First-principles data

At the HSE06 ΔSCF on r2SCAN+rVV10 geometries level, a Ga atom (in C2H6Ga; bonded to 2 C, and to 2 O of the surface) of the adsorbed product of the step O-H* + GaMe3 → O-GaMe2* + CH4 on Si(100)-(2×1) with every dimer capped by one OH and one H, the OH groups aligned on one side of the row (coverage 0.85 × 10¹⁴ cm⁻²) (remark: its lab check passed, but had no case like this; the surface is metastable, as it has a lower form; its calibration, in a metal, may not carry over; the product may have lower forms) shows a Ga 2p3/2 BE (vs. E_vac of the adsorbate-free surface, one-point calibration to experiment) of 1121.89 eV.

According to HSE06 ΔSCF on r2SCAN+rVV10 geometries, a surface Ga atom (bonded to 3 N, and to Cl of the adsorbate; 0.1 Å below the adsorbate-free surface's top heavy atom; Ga-N 1.84 to 1.95 Å, Ga-adsorbate Cl 2.34 Å; one of 2 alike) beside intact adsorbed TaCl5 on bare GaN (10-10) substrate (coverage 1.01 × 10¹⁴ cm⁻²) (remark: its lab check passed, but had no case like this; partly dissociated, with a bond stretched by over 18%; its calibration, in a metal, may not carry over) has a Ga 2p3/2 BE (vs. E_vac of the adsorbate-free surface, one-point calibration to experiment) of 1121.82 eV.

According to HSE06 ΔSCF on r2SCAN+rVV10 geometries, a Ga atom (bonded to 3 C, and to O of the surface) of intact adsorbed GaMe3 on bare m-ZrO2(-111) surface (coverage 0.75 × 10¹⁴ cm⁻²) (remark: its lab check passed, but had no case like this; its calibration, in a metal, may not carry over) has a Ga 2p3/2 BE (vs. E_vac of the adsorbate-free surface, one-point calibration to experiment) of 1121.57 eV.

According to r2SCAN ΔSCF on r2SCAN+rVV10 geometries, a surface Ga atom (bonded to 3 O, and to Cl of the adsorbate; 0.2 Å below the adsorbate-free surface's top heavy atom) beside intact adsorbed SiMe3Cl on bare (010) face of beta-Ga2O3 (coverage 0.73 × 10¹⁴ cm⁻²) (remark: its lab check passed, but had no case like this; the surface is metastable, as it has a lower form; its calibration, in a metal, may not carry over; at best metastable, as a reacted form is lower) has a Ga 2p3/2 BE (vs. E_vac of the adsorbate-free surface, one-point calibration to experiment) of 1123.35 eV.

At the PBEsol ΔSCF on r2SCAN+rVV10 geometries level, a Ga atom (in Cl2Ga; bonded to 2 Cl, and to Ta of the surface) of reacted GaCl3 (split into Cl2Ga (on Ta) and Cl (on Ta)) on distorted cubic TaN(100) without adsorbates (coverage 0.65 × 10¹⁴ cm⁻²) (remark: its lab check passed, but had no case like this; the thin slab distorts; the surface is metastable, as it has a lower form; the slab is probably too thin, so it may be 0.4 eV off; its calibration, in a metal, may not carry over; other products may be lower) shows a Ga 2p3/2 BE (vs. E_F, one-point calibration to experiment) of 1116.94 eV.

At the r2SCAN ΔSCF on r2SCAN+rVV10 geometries level, a Ga atom (in C4H11GaN2; bonded to 2 N, and to 2 O of the surface) of the adsorbed product of the step O-Ga(NMe2)2* + H → O-Ga(NMe2)(NMeCH2)* + H2 (earlier: Ga(NMe2)3 monomer binds at O-H and loses NMe2 as HNMe2) on α-cristobalite SiO2(101) with 4.9 single silanols per nm² (coverage 0.61 per nm²) (remark: its lab check passed, but had no case like this; its calibration, in a metal, may not carry over; the product may have lower forms) shows a Ga 2p3/2 BE (vs. E_vac of the adsorbate-free surface, one-point calibration to experiment) of 1123.61 eV.

According to HSE06 ΔSCF on r2SCAN+rVV10 geometries, a surface Ga atom (bonded to 3 As, and to F of the adsorbate; 0.3 Å below the adsorbate-free surface's top heavy atom; one of 4 alike) beside reacted SF6 (split into F3S (with no bond to the surface) and 3 × F (on Ga)) on bare GaAs (110) substrate (coverage 0.74 × 10¹⁴ cm⁻²) (remark: its lab check passed, but had no case like this; its calibration, in a metal, may not carry over; other products may be lower) has a Ga 2p3/2 BE (vs. E_vac of the adsorbate-free surface, one-point calibration to experiment) of 1122.24 eV.

At the PBEsol ΔSCF on r2SCAN+rVV10 geometries level, a Ga atom (bonded to 3 C, and to F of the surface) of intact adsorbed GaMe3 on AlN(0001) surface with three F atoms per four surface Al atoms (coverage 1.00 × 10¹⁴ cm⁻²) (remark: its lab check passed, but had no case like this; the slab has an unscreened polarization field; the slab's own field lowers the top's lines by roughly 0.55 eV against the substrate's; its calibration, in a metal, may not carry over; at best metastable, as a reacted form is lower; a bond of the surface opens) shows a Ga 2p3/2 BE (vs. E_vac of the adsorbate-free surface, one-point calibration to experiment) of 1123.60 eV.

According to r2SCAN ΔSCF on r2SCAN+rVV10 geometries, a Ga atom (in C2H6GaO; bonded to O and C, and to 2 O of the surface) of the adsorbed product of the step O-GaEt2* + H2O → O-GaEt(OH)* + C2H6 (earlier: GaEt3 binds at O-H and loses Et as C2H6) on rutile SnO2(110) bearing terminal and bridging OH at 4.7 and 4.7 nm⁻² respectively (coverage 0.78 × 10¹⁴ cm⁻²) (remark: its lab check passed, but had no case like this; its calibration, in a metal, may not carry over; the product may have lower forms) has a Ga 2p3/2 BE (vs. E_vac of the adsorbate-free surface, one-point calibration to experiment) of 1122.70 eV.